* orthorhombic Na2S·5H2O (Cmcm): r²SCAN+rVV10 rms displacement along one axis at 298 K (Na) 0.145 Å, rms displacement along one axis at 298 K (O) 0.154 Å, rms displacement along one axis at 298 K (H) 0.198 Å, rms displacement along one axis at 298 K (S) 0.128 Å
* monoclinic Mg(NO3)2·2H2O (P2_1/c): r²SCAN+rVV10 rms displacement along one axis at 298 K (Mg) 0.106 Å, rms displacement along one axis at 298 K (N) 0.110 Å, rms displacement along one axis at 298 K (H) 0.207 Å, rms displacement along one axis at 298 K (O) 0.132 Å
* cubic Rh2CdO4 (Fd-3m): r²SCAN rms displacement along one axis at 298 K (Cd) 0.080 Å, rms displacement along one axis at 298 K (Rh) 0.059 Å, rms displacement along one axis at 298 K (O) 0.074 Å
* triclinic V2Te2O7F2 (P-1): r²SCAN+U+rVV10 rms displacement along one axis at 298 K (V) 0.094 Å, rms displacement along one axis at 298 K (Te) 0.100 Å, rms displacement along one axis at 298 K (O) 0.124 Å, rms displacement along one axis at 298 K (F) 0.113 Å